According to AFQMC on cohesion (against r2SCAN+rVV10), rubidium hexaiodostannate (Fm-3m) has an AFQMC correction to E_coh of -0.01 eV atom⁻¹.
At the r2SCAN meta-GGA level, Hf6Fe16Si7 (Fm-3m) shows a magnetic moment of 0.0 μB per atom.
According to r2SCAN meta-GGA, Mn3CoB4 (Pm) has an average volume per atom of 8 Å³ per atom.
At the the RPA on formation and cohesion (on r2SCAN's orbitals) level, CaGa2Ge2 (P-3m1) shows an E_coh (RPA) of 3.27 eV atom⁻¹ and a formation energy in the random phase approximation of -0.322 eV atom⁻¹.
At the r2SCAN meta-GGA level, Li8Bi2Te (I4/mmm) shows a mass per unit volume of 4.53 g/cm3, an energy above the convex hull of competing phases of 17 meV/atom and a cohesive energy Ec of 2.54 eV atom⁻¹.
At the r2SCAN meta-GGA level, NdFe4Al8 (I4/mmm) shows a B0 of 109 GPa.
At the r2SCAN meta-GGA level, Zr2Ni3P4 (P-4m2) shows a mass per unit volume of 6.41 g/cm3, an energy above the convex hull of competing phases of 83 meV/atom, a cohesive energy Ec of 5.26 eV atom⁻¹ and a total density of states (TDOS) at EF of 0.24 per eV per atom.
At the the RPA on a reaction (on r2SCAN's orbitals) level, MnRh (Pm-3m) shows a reaction energy for release of solid Mn (RPA) of 0.71 eV per Mn atom.
At the r2SCAN meta-GGA level, LiNbO3-type zinc metastannate (R3c) shows a computed volume deformation potential aV of the bandgap of -6.88 eV, a pressure coefficient of the energy gap (dE_g/dp) of 35.6 meV per GPa and a computed derivative of the smallest direct bandgap with respect to ln V of -6.88 eV.
According to r2SCAN meta-GGA, cubic spinel Zn2GeO4 (Fd-3m) has a rigidity modulus of 75 GPa and a modulus of elasticity of 199 GPa.
According to r2SCAN meta-GGA, the (131) surface of ScTi5N6 (C2/m) has a surface energy of 1.5 J m-2.
At the derived from G0W0@HSE06 level, CaHgZn2S4 (I-42m) shows a ΔEg (G₀W₀ − HSE06) of 0.53 eV.